Calculated properties

| compound | case | theory | remark | result |
|---|---|---|---|---|
| Ta(NMe2)5 adsorbed on amorphous SiO2 with 4.1 Si-CH3 per nm² | undissociated, 0.69 molecules/nm² | r2SCAN+rVV10 | not checked against measurements; one small patch, and a learned potential made the glass | adsorption energy (negative if bound) -0.69 eV |
| N$_2$H$_4$ on clean Si$_{0.5}$Ge$_{0.5}$(100)-p(2×2) with buckled dimers | undissociated, 0.82 molecules/nm² | r2SCAN+rVV10 | this method missed its lab check; one random arrangement of the alloy | adsorption energy (negative if bound) -1.83 eV |
| AlMe3 adsorbed on bare tetragonal W2N(001), of the β-Mo2N type | undissociated, 0.68 molecules/nm² | r2SCAN+rVV10 | this method missed its lab check; counts from the monomer, though the vapour can be largely dimers; the surface is metastable, as it has a lower form | adsorption energy (negative if bound) -3.10 eV |
| CH$_2$CHCCH/Mo(110) adsorption system | - | r2SCAN+rVV10//rev-vdW-DF2 | the same calculation in rev-vdW-DF2 missed its lab check | adsorption energy (negative if bound) -5.35 eV; formation energy (against CH4(g) and H2(g)) 2.28 eV |
| F(ads) on Ir(211) predosed with Si to 16.4 atoms per nm² | supercell area of 1.09 nm² | RPBE//rev-vdW-DF2 | the same calculation in rev-vdW-DF2 missed its lab check on clean surfaces; the surface itself rearranges; the layer is metastable | adsorption energy (negative if bound) -5.09 eV; change in adsorption energy from the clean surface (positive if weaker) -1.31 eV |
| CF$_3$ adsorbed on Ru(0001) precovered with 1 ML H in fcc hollows | undissociated, 0.99 molecules/nm² | r2SCAN+rVV10 | not checked against measurements; at best metastable, as a reacted form is lower in r2SCAN+rVV10 | adsorption energy (negative if bound) -1.44 eV |
| C$_2$H$_4$ adsorbed on TiN(111) with a full monolayer of NH at the next N lattice sites | undissociated, 1.08 molecules/nm² | rev-vdW-DF2 | not checked against measurements; an idealized termination | adsorption energy (negative if bound) -0.19 eV |
| Al(CH$_3$)F$_2$ on Al-terminated Al$_3$Ti(110) | - | r2SCAN+rVV10//rev-vdW-DF2 | the same calculation in rev-vdW-DF2 missed its lab check | adsorption energy (negative if bound) -2.11 eV; formation energy (against Al(s), CH4(g), HF(g) and H2(g)) -4.13 eV |
| SiHCl$_3$ on the Si(100)-(2×1):F surface, one F on every dimer atom | undissociated, 0.85 molecules/nm² | ωB97M-V//r2SCAN+rVV10 | not checked against measurements; at best metastable, as a reacted form is lower in r2SCAN+rVV10 | adsorption energy (negative if bound) -0.35 eV |
| SiH$_4$ on fluorinated monoclinic HfO$_2$($\bar{1}$11) with 18.3 F/nm² | undissociated, 0.76 molecules/nm² | RPA+rSE@PBEsol//r2SCAN+rVV10 | not checked against measurements; the surface is metastable, as it has a lower form | adsorption energy (negative if bound) -0.32 eV |
| TaCl$_5$ on β-Si$_3$N$_4$(0001) with 6.0 F and 6.0 NH per nm² | undissociated, 0.67 molecules/nm² | RPBE-D3//r2SCAN+rVV10 | not checked against measurements | adsorption energy (negative if bound) -0.54 eV |
| InMe3 adsorbed on bare bixbyite In2O3(111) | undissociated, 0.56 molecules/nm² | HSE06-D3//r2SCAN+rVV10 | not checked against measurements; at best metastable, as a reacted form is lower in r2SCAN+rVV10 | adsorption energy (negative if bound) -1.63 eV |
| H$_2$S on GaN(0001) terminated by a 3:1 mix of NH$_2$ and NH$_3$ on the top Ga atoms | undissociated, 0.95 molecules/nm² | r2SCAN+rVV10 | not checked against measurements; the slab has an unscreened polarization field | adsorption energy (negative if bound) -0.26 eV |
| WCl$_5$ adsorbed on the clean Co(0001) surface | undissociated, 1.19 molecules/nm² | rev-vdW-DF2 | the same calculation in r2SCAN+rVV10 missed its lab check | adsorption energy (negative if bound) -3.89 eV |
| hexafluoroacetylacetone (enol) adsorbed on diamond(100)-(2×1), with one H on each dimer atom | undissociated, 0.99 molecules/nm² | RPBE-D3//r2SCAN+rVV10 | not checked against measurements | adsorption energy (negative if bound) -0.39 eV |
| Si(nPr)Cl3 adsorbed on hydroxylated α-Al2O3(0001), with 15.3 bridging OH per nm² | undissociated, 0.73 molecules/nm² | rev-vdW-DF2//r2SCAN+rVV10 | not checked against measurements | adsorption energy (negative if bound) -0.63 eV |
| TaBr$_3$ on Si-terminated TaSi$_2$(10$\bar{1}$2) | - | optB88-vdW//rev-vdW-DF2 | the same calculation in rev-vdW-DF2 missed its lab check; the surface itself rearranges | adsorption energy (negative if bound) -4.52 eV; formation energy (against Ta(s), HBr(g) and H2(g)) -4.66 eV |
| Co(acac)3 adsorbed on Co/Si-terminated CoSi(100) precovered with 15.4 Si per nm² | 1.56 nm² cell, acac: acetylacetonate | RPBE//rev-vdW-DF2 | the same calculation in rev-vdW-DF2 missed its lab check on clean surfaces; the surface itself rearranges; the layer is metastable | adsorption energy (negative if bound) 1.99 eV; change in adsorption energy from the clean surface (positive if weaker) 1.20 eV |
| EtSH adsorbed on Ge(100)-(2×1), with one OH and one H on each dimer, and every OH on the same side of the row | undissociated, 0.78 molecules/nm² | ωB97M-V//r2SCAN+rVV10 | not checked against measurements | adsorption energy (negative if bound) -0.56 eV |
| Ni(iPr-dad)2 adsorbed on Si-terminated NiSi2(111) | iPr-dad: 1,4-diisopropyl-1,4-diazabutadiene | rev-vdW-DF2 | this method missed its lab check | adsorption energy (negative if bound) -1.28 eV; formation energy (against Ni(s), CH4(g), NH3(g) and H2(g)) 14.47 eV |
| N$_2$/RuSi(110) (CsCl-type, Ru/Si-terminated) | - | RPBE//rev-vdW-DF2 | the same calculation in rev-vdW-DF2 missed its lab check | adsorption energy (negative if bound) -0.13 eV; formation energy (against NH3(g) and H2(g)) 1.48 eV |
| NH$_3$ adsorbed at the hydroxylated (111) facet of bixbyite-structured Y$_2$O$_3$ bearing 3.1 bridging OH groups per nm² | undissociated, 0.52 molecules/nm² | ωB97M-V//r2SCAN+rVV10 | not checked against measurements; a bond of the surface opens | adsorption energy (negative if bound) -0.84 eV |
| SiMe3(NHSiMe3) adsorbed on fluorinated wurtzite ZnO(10-10), with 11.9 F per nm² | undissociated, 0.50 molecules/nm² | r2SCAN+rVV10 | not checked against measurements; the surface is metastable, as it has a lower form; a bond of the surface opens | adsorption energy (negative if bound) -1.63 eV |
| NH2 adsorbed on fluorinated anatase TiO2(101), with 5.2 terminal F and 5.2 bridging F per nm² | coverage 0.86 per nm², intact | RPBE-D3//r2SCAN+rVV10 | not checked against measurements | adsorption energy (negative if bound) -0.38 eV |